Relaxed structures from a DFT study of ZrCl4 adsorbed on Si(111), with one OH on each top Si atom

They can include metastable forms and reference structures, such as a clean host or a free molecule. Learned potentials proposed many of the starting structures, and made any amorphous part.

A slab (Cl4H18O9Si54Zr), relaxed in r2SCAN+rVV10 with the first 27 atoms held:
86
Lattice="11.531 0 0 -5.7655 9.9862 0 0 0 32" pbc="T T F"
H 1.922 1.11 5
H 5.765 1.11 5
H 9.609 1.11 5
H 0 4.439 5
H 3.844 4.439 5
H 7.687 4.439 5
H -1.922 7.768 5
H 1.922 7.768 5
H 5.765 7.768 5
Si 1.922 1.11 6.495
Si 5.766 1.11 6.495
Si 9.609 1.11 6.495
Si 0 4.438 6.495
Si 3.844 4.438 6.495
Si 7.687 4.438 6.495
Si -1.922 7.767 6.495
Si 1.922 7.767 6.495
Si 5.766 7.767 6.495
Si 0 0 7.28
Si 3.844 0 7.28
Si 7.687 0 7.28
Si -1.922 3.329 7.28
Si 1.922 3.329 7.28
Si 5.766 3.329 7.28
Si -3.844 6.657 7.28
Si 0 6.657 7.28
Si 3.844 6.657 7.28
Si 1.926 3.302 9.645
Si 5.756 3.295 9.621
Si 9.618 3.308 9.618
Si -3.842 6.687 9.592
Si -0.006 6.668 9.617
Si 3.823 6.669 9.619
Si 1.936 9.974 9.641
Si -0.001 0.004 9.655
Si 3.855 0.039 9.658
Si -1.942 5.542 10.315
Si 5.767 5.538 10.263
Si 7.694 2.212 10.407
Si 1.907 5.529 10.374
Si -3.823 8.892 10.423
Si 0.004 8.881 10.429
Si 0 2.221 10.476
Si 3.852 8.866 10.482
Si 3.847 2.252 10.553
Si 5.806 5.538 12.554
Si -1.99 5.553 12.621
Si 1.849 5.501 12.712
Si 7.708 2.194 12.753
Si -3.778 8.911 12.778
Si -0.014 8.88 12.789
Si -0.009 2.218 12.858
Si 3.868 8.833 12.879
Si 3.871 2.293 12.997
Si 5.873 7.693 13.445
Si 7.66 4.423 13.468
Si -0.137 4.484 13.517
Si 3.873 4.646 13.52
Si -1.907 7.7 13.545
Si 1.888 7.687 13.501
Si 1.92 1.108 13.648
Si 5.826 1.099 13.624
Si 9.596 1.087 13.624
O 7.532 4.396 15.12
O -0.511 4.831 15.1
O 4.058 5.397 15.098
H 4.887 5.963 15.124
O 6.02 7.185 15.054
O 1.754 7.351 15.192
O -1.883 7.5 15.188
O 1.817 0.775 15.263
O 6.005 0.913 15.263
O 9.466 1.18 15.268
H -1.438 6.683 15.468
H 7.513 5.253 15.564
H 6.5 1.593 15.732
H 1.215 7.988 15.688
H 9.612 0.383 15.795
H 0.066 4.45 15.783
H 5.809 7.816 15.763
H 1.904 1.512 15.88
Cl 1.997 3.784 16.372
Zr 2.865 6.074 16.855
Cl 3.981 8.298 16.978
Cl 0.909 6.642 18.045
Cl 4.351 5.279 18.471

A slab (Cl4H18O9Si54Zr), relaxed in r2SCAN+rVV10 with the first 27 atoms held:
86
Lattice="11.531 0 0 -5.7655 9.9862 0 0 0 32" pbc="T T F"
H 1.922 1.11 5
H 5.765 1.11 5
H 9.609 1.11 5
H 0 4.439 5
H 3.844 4.439 5
H 7.687 4.439 5
H -1.922 7.768 5
H 1.922 7.768 5
H 5.765 7.768 5
Si 1.922 1.11 6.495
Si 5.766 1.11 6.495
Si 9.609 1.11 6.495
Si 0 4.438 6.495
Si 3.844 4.438 6.495
Si 7.687 4.438 6.495
Si -1.922 7.767 6.495
Si 1.922 7.767 6.495
Si 5.766 7.767 6.495
Si 0 0 7.28
Si 3.844 0 7.28
Si 7.687 0 7.28
Si -1.922 3.329 7.28
Si 1.922 3.329 7.28
Si 5.766 3.329 7.28
Si -3.844 6.657 7.28
Si 0 6.657 7.28
Si 3.844 6.657 7.28
Si 3.833 0.005 9.618
Si -1.917 3.345 9.628
Si 1.929 3.292 9.641
Si 5.734 3.347 9.622
Si 0.021 6.63 9.596
Si -3.844 6.664 9.632
Si 1.945 9.973 9.621
Si 11.501 0.002 9.653
Si 3.865 6.681 9.653
Si 7.663 2.227 10.315
Si 0.002 8.857 10.297
Si 1.951 5.522 10.357
Si -1.907 5.572 10.402
Si -3.857 8.889 10.405
Si -0.018 2.219 10.458
Si 3.861 2.199 10.477
Si 5.778 5.552 10.459
Si 3.835 8.888 10.554
Si 7.64 2.276 12.628
Si 0.024 8.814 12.599
Si 1.972 5.49 12.678
Si -1.862 5.609 12.747
Si -0.025 2.233 12.837
Si 5.776 5.564 12.834
Si -3.869 8.899 12.75
Si 3.875 2.178 12.87
Si 3.795 8.894 13.001
Si 5.859 0.99 13.449
Si 0.047 4.47 13.547
Si 7.771 4.478 13.48
Si 1.843 7.654 13.536
Si -1.906 7.854 13.501
Si 1.901 1.099 13.601
Si 9.485 1.229 13.567
Si 3.856 4.422 13.591
Si 5.795 7.78 13.639
O 6.215 0.563 15.098
O 8.169 4.365 15.101
O 1.464 7.366 15.124
O -1.692 8.137 15.131
O 9.043 1.72 15.2
H 8.99 2.712 15.227
O 0.132 4.434 15.199
O 3.645 4.518 15.228
O 1.874 0.956 15.254
O 6.05 7.662 15.27
H -0.146 9.84 15.414
H 0.471 5.244 15.606
H 7.451 4.201 15.743
H -2.462 8.047 15.704
H 1.748 1.766 15.759
H 4.324 4.115 15.788
H 2.048 7.746 15.802
H 5.484 8.183 15.854
Cl 3.468 9.111 16.604
Cl 6.135 3.023 16.828
Zr 7.656 1.029 16.866
Cl 0.399 9.626 18.044
Cl 8.941 2.086 18.504

A slab (Cl4H18O9Si54Zr), relaxed in r2SCAN+rVV10 with the first 27 atoms held:
86
Lattice="11.531 0 0 -5.7655 9.9862 0 0 0 32" pbc="T T F"
H 1.922 1.11 5
H 5.765 1.11 5
H 9.609 1.11 5
H 0 4.439 5
H 3.844 4.439 5
H 7.687 4.439 5
H -1.922 7.768 5
H 1.922 7.768 5
H 5.765 7.768 5
Si 1.922 1.11 6.495
Si 5.766 1.11 6.495
Si 9.609 1.11 6.495
Si 0 4.438 6.495
Si 3.844 4.438 6.495
Si 7.687 4.438 6.495
Si -1.922 7.767 6.495
Si 1.922 7.767 6.495
Si 5.766 7.767 6.495
Si 0 0 7.28
Si 3.844 0 7.28
Si 7.687 0 7.28
Si -1.922 3.329 7.28
Si 1.922 3.329 7.28
Si 5.766 3.329 7.28
Si -3.844 6.657 7.28
Si 0 6.657 7.28
Si 3.844 6.657 7.28
Si 3.854 0.014 9.61
Si 11.521 0.016 9.612
Si 1.922 3.329 9.633
Si -1.927 3.358 9.647
Si 5.768 3.357 9.649
Si -0.014 6.628 9.632
Si 3.859 6.63 9.634
Si 7.685 6.631 9.643
Si 1.923 9.978 9.604
Si -3.842 8.875 10.31
Si 0.002 8.855 10.346
Si -0.009 2.231 10.416
Si 3.851 2.226 10.421
Si 7.687 2.205 10.378
Si 1.923 5.546 10.426
Si 3.844 8.857 10.355
Si -1.929 5.567 10.533
Si 5.771 5.564 10.539
Si -3.843 8.89 12.62
Si 7.689 2.196 12.709
Si 0.019 8.852 12.67
Si 3.83 8.858 12.681
Si -0.025 2.235 12.772
Si 3.867 2.219 12.78
Si 1.924 5.528 12.784
Si -1.945 5.595 12.956
Si 5.789 5.589 12.966
Si 5.791 1.05 13.485
Si 1.912 1.088 13.452
Si 9.595 1.06 13.488
Si 1.923 7.753 13.513
Si 7.692 4.334 13.637
Si 0.006 4.434 13.606
Si 3.836 4.421 13.607
Si -1.94 7.914 13.561
Si 5.791 7.912 13.559
O 5.782 0.674 15.116
O 9.627 0.714 15.124
O 1.89 0.82 15.13
O 7.709 3.717 15.182
O 3.741 4.172 15.249
O 1.913 7.681 15.175
O -1.97 8.523 15.175
O 5.851 8.536 15.162
O 0.083 4.21 15.251
H -1.293 9.217 15.334
H 5.176 9.225 15.346
H 1.907 8.524 15.644
H 2.163 1.561 15.693
H 5.562 1.346 15.774
H 9.774 1.422 15.762
H 3.67 4.939 15.826
H 0.144 4.989 15.813
Cl 7.669 6.548 15.833
H 7.717 4.365 15.899
Zr -3.816 8.924 16.672
Cl 3.651 0.538 17.432
Cl 0.125 0.201 17.604
Cl -3.509 7.842 18.741

A slab (Cl4H18O9Si54Zr), relaxed in r2SCAN+rVV10 with the first 27 atoms held:
86
Lattice="11.531 0 0 -5.7655 9.9862 0 0 0 32" pbc="T T F"
H 1.922 1.11 5
H 5.765 1.11 5
H 9.609 1.11 5
H 0 4.439 5
H 3.844 4.439 5
H 7.687 4.439 5
H -1.922 7.768 5
H 1.922 7.768 5
H 5.765 7.768 5
Si 1.922 1.11 6.495
Si 5.766 1.11 6.495
Si 9.609 1.11 6.495
Si 0 4.438 6.495
Si 3.844 4.438 6.495
Si 7.687 4.438 6.495
Si -1.922 7.767 6.495
Si 1.922 7.767 6.495
Si 5.766 7.767 6.495
Si 0 0 7.28
Si 3.844 0 7.28
Si 7.687 0 7.28
Si -1.922 3.329 7.28
Si 1.922 3.329 7.28
Si 5.766 3.329 7.28
Si -3.844 6.657 7.28
Si 0 6.657 7.28
Si 3.844 6.657 7.28
Si 3.849 0.013 9.591
Si 7.685 0.008 9.628
Si 11.51 0.004 9.628
Si 1.905 3.333 9.632
Si 9.613 3.317 9.64
Si 0.012 6.649 9.63
Si 3.853 6.638 9.641
Si 7.682 6.629 9.62
Si 5.784 3.361 9.654
Si -3.838 8.866 10.29
Si 3.847 2.231 10.353
Si -1.915 5.541 10.402
Si -0.012 8.882 10.365
Si 3.827 8.856 10.411
Si -0.003 2.211 10.466
Si 7.692 2.217 10.456
Si 1.933 5.541 10.451
Si 5.773 5.577 10.53
Si -3.788 8.872 12.59
Si 3.876 2.239 12.674
Si -1.901 5.526 12.746
Si -0.037 8.895 12.692
Si 7.683 2.206 12.833
Si 1.943 5.52 12.82
Si 3.778 8.815 12.766
Si 0 2.184 12.852
Si 5.799 5.613 12.958
Si 1.996 1.066 13.432
Si 5.727 1.097 13.544
Si -1.921 7.747 13.489
Si 1.796 7.753 13.548
Si 5.818 7.949 13.538
Si 9.595 1.013 13.558
Si 0.006 4.424 13.582
Si 3.875 4.387 13.594
Si 7.741 4.428 13.613
O 2.086 0.643 15.06
O -1.99 7.659 15.147
O 1.36 7.882 15.139
O 6.052 8.643 15.136
H -4.709 9.286 15.139
O 9.579 0.684 15.244
O 5.583 1.028 15.193
O 3.88 3.929 15.195
O -0.034 4.387 15.24
O 7.85 4.27 15.264
H 5.213 1.82 15.602
H -1.613 8.401 15.635
H 1.769 1.261 15.739
H -0.032 5.241 15.687
H 9.269 1.417 15.796
H 3.939 4.644 15.843
H 8.118 5.046 15.768
H 2.022 7.613 15.794
Cl 4.003 6.898 16.142
Zr 4.835 9.153 16.924
Cl 0.165 1.293 17.325
Cl 2.788 9.575 18.003
Cl 6.152 8.105 18.546

A slab (Cl4H18O9Si54Zr), relaxed in r2SCAN+rVV10 with the first 27 atoms held:
86
Lattice="11.531 0 0 -5.7655 9.9862 0 0 0 32" pbc="T T F"
H 1.922 1.11 5
H 5.765 1.11 5
H 9.609 1.11 5
H 0 4.439 5
H 3.844 4.439 5
H 7.687 4.439 5
H -1.922 7.768 5
H 1.922 7.768 5
H 5.765 7.768 5
Si 1.922 1.11 6.495
Si 5.766 1.11 6.495
Si 9.609 1.11 6.495
Si 0 4.438 6.495
Si 3.844 4.438 6.495
Si 7.687 4.438 6.495
Si -1.922 7.767 6.495
Si 1.922 7.767 6.495
Si 5.766 7.767 6.495
Si 0 0 7.28
Si 3.844 0 7.28
Si 7.687 0 7.28
Si -1.922 3.329 7.28
Si 1.922 3.329 7.28
Si 5.766 3.329 7.28
Si -3.844 6.657 7.28
Si 0 6.657 7.28
Si 3.844 6.657 7.28
Si 3.863 0.024 9.622
Si 11.513 0.024 9.621
Si -1.91 3.322 9.634
Si 1.923 3.333 9.65
Si 5.755 3.321 9.634
Si 7.69 6.636 9.603
Si 0.009 6.652 9.635
Si 3.836 6.653 9.634
Si 1.922 9.982 9.627
Si -3.843 8.876 10.277
Si 7.689 2.218 10.394
Si -1.922 5.546 10.405
Si 5.769 5.546 10.398
Si 0 8.873 10.417
Si 3.846 8.873 10.414
Si 0.009 2.225 10.476
Si 3.837 2.225 10.477
Si 1.923 5.548 10.465
Si -3.842 8.869 12.58
Si 7.689 2.199 12.733
Si 5.792 5.527 12.744
Si -1.942 5.527 12.755
Si 1.925 5.539 12.838
Si 0.011 8.878 12.774
Si 3.835 8.877 12.77
Si 0.002 2.227 12.863
Si 3.845 2.228 12.863
Si -1.962 7.777 13.421
Si 5.809 7.774 13.418
Si 1.924 1.012 13.512
Si 5.786 1.098 13.572
Si 9.593 1.095 13.572
Si 7.688 4.388 13.559
Si -0.032 4.478 13.613
Si 3.886 4.48 13.609
Si 1.924 7.764 13.587
O -2.247 7.905 15.118
O 6.089 7.899 15.116
O 1.926 0.56 15.17
O 5.872 0.94 15.22
O 9.503 0.922 15.218
O 7.679 4.146 15.192
O -0.29 4.654 15.23
O 4.161 4.674 15.221
O 1.928 7.76 15.242
H 5.906 1.744 15.749
H -1.652 7.372 15.668
H 5.502 7.351 15.66
H 1.938 8.621 15.677
H 1.938 1.459 15.755
H 9.497 1.72 15.758
H 0.374 4.214 15.806
H 3.511 4.228 15.808
H 7.668 4.9 15.803
Cl 1.953 3.024 16.512
Zr -3.848 8.85 16.541
Cl 7.682 6.584 17.394
Cl -2.058 9.674 17.794
Cl 5.885 9.675 17.783

A slab (H18O9Si54), relaxed in r2SCAN+rVV10 with the first 27 atoms held:
81
Lattice="11.531 0 0 -5.7655 9.9862 0 0 0 28" pbc="T T F"
H 1.922 1.11 5
H 5.765 1.11 5
H 9.609 1.11 5
H 0 4.439 5
H 3.844 4.439 5
H 7.687 4.439 5
H -1.922 7.768 5
H 1.922 7.768 5
H 5.765 7.768 5
Si 1.922 1.11 6.495
Si 5.766 1.11 6.495
Si 9.609 1.11 6.495
Si 0 4.438 6.495
Si 3.844 4.438 6.495
Si 7.687 4.438 6.495
Si -1.922 7.767 6.495
Si 1.922 7.767 6.495
Si 5.766 7.767 6.495
Si 0 0 7.28
Si 3.844 0 7.28
Si 7.687 0 7.28
Si -1.922 3.329 7.28
Si 1.922 3.329 7.28
Si 5.766 3.329 7.28
Si -3.844 6.657 7.28
Si 0 6.657 7.28
Si 3.844 6.657 7.28
Si 3.84 0.002 9.631
Si 7.689 0.005 9.634
Si -1.918 3.324 9.631
Si 1.914 3.33 9.63
Si 5.77 3.322 9.622
Si -3.834 6.663 9.623
Si 0 6.663 9.631
Si 3.833 6.657 9.619
Si -5.761 9.979 9.634
Si -0.001 2.21 10.429
Si 3.841 2.225 10.405
Si 7.692 2.224 10.43
Si -1.918 5.543 10.41
Si 1.918 5.548 10.419
Si 5.765 5.55 10.358
Si -3.838 8.874 10.435
Si -0.001 8.886 10.421
Si 3.844 8.87 10.412
Si 5.752 5.532 12.685
Si -0.004 2.203 12.791
Si 3.838 2.219 12.754
Si 7.694 2.224 12.792
Si -1.925 5.529 12.761
Si 1.909 5.544 12.775
Si -3.83 8.861 12.801
Si 0.003 8.886 12.778
Si 3.851 8.861 12.765
Si 5.759 1.122 13.549
Si 3.848 4.437 13.52
Si 7.655 4.459 13.535
Si 5.77 7.717 13.518
Si 1.925 7.771 13.547
Si 1.926 1.108 13.557
Si 9.611 1.085 13.563
Si -0.009 4.425 13.56
Si -1.892 7.738 13.554
O 5.728 1.089 15.221
O 9.687 1.057 15.228
O 1.869 1.184 15.224
O 3.933 4.373 15.189
O -0.062 4.492 15.224
O 7.554 4.526 15.204
O 5.771 7.473 15.18
O -1.766 7.717 15.222
O 2.002 7.84 15.216
H 6.937 5.191 15.53
H 5.777 1.958 15.636
H 3.863 5.226 15.63
H -2.07 6.908 15.646
H 8.94 0.633 15.664
H 2.691 0.966 15.676
H 0.276 3.719 15.688
H 1.165 7.676 15.666
H 5.732 8.271 15.719

A slab (H18O9Si54), relaxed in r2SCAN+rVV10 with the first 27 atoms held:
81
Lattice="11.531 0 0 -5.7655 9.9862 0 0 0 28" pbc="T T F"
H 1.922 1.11 5
H 5.765 1.11 5
H 9.609 1.11 5
H 0 4.439 5
H 3.844 4.439 5
H 7.687 4.439 5
H -1.922 7.768 5
H 1.922 7.768 5
H 5.765 7.768 5
Si 1.922 1.11 6.495
Si 5.766 1.11 6.495
Si 9.609 1.11 6.495
Si 0 4.438 6.495
Si 3.844 4.438 6.495
Si 7.687 4.438 6.495
Si -1.922 7.767 6.495
Si 1.922 7.767 6.495
Si 5.766 7.767 6.495
Si 0 0 7.28
Si 3.844 0 7.28
Si 7.687 0 7.28
Si -1.922 3.329 7.28
Si 1.922 3.329 7.28
Si 5.766 3.329 7.28
Si -3.844 6.657 7.28
Si 0 6.657 7.28
Si 3.844 6.657 7.28
Si 3.836 0.001 9.631
Si -1.912 3.335 9.623
Si 1.923 3.335 9.631
Si 5.755 3.329 9.619
Si -3.838 6.651 9.635
Si -0.003 6.66 9.631
Si 3.846 6.663 9.633
Si -5.761 9.981 9.63
Si 1.926 9.98 9.622
Si 0.004 2.214 10.406
Si 3.841 2.219 10.421
Si 7.687 2.221 10.359
Si -1.915 5.545 10.437
Si 5.767 5.542 10.411
Si 1.921 5.557 10.418
Si -3.844 8.867 10.431
Si -0.002 8.883 10.405
Si 3.848 8.882 10.429
Si 7.676 2.204 12.687
Si -0.002 2.2 12.755
Si 3.831 2.217 12.778
Si -1.905 5.532 12.804
Si 5.775 5.532 12.764
Si 1.925 5.559 12.775
Si -3.847 8.861 12.793
Si -0.006 8.877 12.755
Si 3.851 8.881 12.792
Si 5.77 1.109 13.522
Si 9.58 1.13 13.534
Si 3.848 4.446 13.546
Si 7.694 4.389 13.519
Si 1.916 7.779 13.548
Si 1.912 1.098 13.559
Si 0.034 4.407 13.554
Si 5.767 7.742 13.563
Si -1.917 7.765 13.559
O 5.857 1.042 15.19
O 1.851 1.173 15.222
O 9.486 1.193 15.203
O 7.693 4.147 15.181
O 0.166 4.375 15.221
O 3.92 4.524 15.215
O 1.886 7.744 15.22
O 5.84 7.711 15.228
O -1.975 7.839 15.226
H 8.881 1.867 15.534
H 5.792 1.895 15.633
H -0.1 3.549 15.638
H 1.939 8.612 15.637
H 2.179 0.4 15.693
H 3.08 4.37 15.663
H 7.666 4.945 15.719
H 5.098 7.275 15.66
H -1.152 7.621 15.677
